Crystal & Case & Method & Remark & Result \\
\hline
gaseous MoCl(CO)3⁺ & triplet, cation of: tricarbonylchloromolybdenum & PBE0-D3(BJ)//ωB97X-D3(BJ) & - & singlet–triplet electronic energy gap (ES − ET) 0.24 eV; ΔEel(triplet → quintet) 0.45 eV \\
gaseous ZrI⁻ & triplet, anion of: zirconium monoiodide & ωB97M-V//ωB97X-D3(BJ) & the singlet is spin-contaminated, so the true gap is probably about twice this & singlet–triplet electronic energy gap (ES − ET) 0.29 eV \\
gaseous IrHF2 & name: difluorohydridoiridium & r²SCAN-D4//ωB97X-D3(BJ) & the singlet is spin-contaminated, so the true gap is probably about twice this & singlet–triplet electronic energy gap (ES − ET) 0.29 eV \\
gaseous MoOBr⁺ & triplet, cation of: bromooxomolybdenum & ωB97M-V//ωB97X-D3(BJ) & the singlet is spin-contaminated, so the true gap is probably about twice this & singlet–triplet electronic energy gap (ES − ET) 0.33 eV \\
gaseous RhOCl2⁻ & triplet, anion of: dichlorooxorhodium & B2GP-PLYP-D3(BJ)//ωB97X-D3(BJ) & the singlet is spin-contaminated, so the true gap is probably about twice this & singlet–triplet electronic energy gap (ES − ET) 0.25 eV \\
gaseous Ru(PF3)2 & name: bis(trifluorophosphine)ruthenium & ωB97M-V//ωB97X-D3(BJ) & a ground state's spin is unsure & singlet–triplet electronic energy gap (ES − ET) 0.01 eV \\
gaseous Ru(Me-amd)(CO)⁺ & triplet, cation of: carbonyl(N,N'-dimethylacetamidinato)ruthenium & r²SCAN-D4//ωB97X-D3(BJ) & - & singlet–triplet electronic energy gap (ES − ET) 0.15 eV \\
gaseous ZrMe2 & name: dimethylzirconium & B2GP-PLYP-D3(BJ)//ωB97X-D3(BJ) & the singlet is spin-contaminated, so the true gap may differ much; a ground state's spin is unsure & singlet–triplet electronic energy gap (ES − ET) 0.03 eV \\
gaseous PtOBr⁺ & triplet, cation of: bromooxoplatinum & r²SCAN-D4//ωB97X-D3(BJ) & the singlet is spin-contaminated, so the true gap may differ much & singlet–triplet electronic energy gap (ES − ET) 0.48 eV \\
gaseous TiH⁺ & triplet, cation of: titanium monohydride & PBE0-D3(BJ)//ωB97X-D3(BJ) & the singlet is spin-contaminated, so the true gap is probably about twice this & singlet–triplet electronic energy gap (ES − ET) 0.52 eV \\
gaseous Fe(dmbd)(CO)2 & name: dicarbonyl(2,3-dimethylbutadiene)iron & B2GP-PLYP-D3(BJ)//ωB97X-D3(BJ) & a ground state's spin is unsure; spin-contaminated & singlet–triplet electronic energy gap (ES − ET) -0.96 eV \\
gaseous MoCl4 & name: molybdenum tetrachloride & ωB97M-V//ωB97X-D3(BJ) & the singlet is spin-contaminated, so the true gap is probably about twice this & singlet–triplet electronic energy gap (ES − ET) 0.32 eV \\
gaseous TiHCl & name: chlorohydridotitanium & PBE0-D3(BJ)//ωB97X-D3(BJ) & the singlet is spin-contaminated, so the true gap is probably about twice this & singlet–triplet electronic energy gap (ES − ET) 0.40 eV \\
gaseous Sb(vinyl) & name: vinylantimony & PBE0-D3(BJ)//ωB97X-D3(BJ) & the singlet is spin-contaminated, so the true gap is probably about twice this & singlet–triplet electronic energy gap (ES − ET) 0.28 eV \\
gaseous TiHCl2⁻ & triplet, anion of: dichlorohydridotitanium & r²SCAN-D4//ωB97X-D3(BJ) & the singlet is spin-contaminated, so the true gap is probably about twice this & singlet–triplet electronic energy gap (ES − ET) 0.24 eV \\
gaseous RhI & name: rhodium monoiodide & B2GP-PLYP-D3(BJ)//ωB97X-D3(BJ) & the singlet is spin-contaminated, so the true gap is probably about twice this & singlet–triplet electronic energy gap (ES − ET) 0.38 eV \\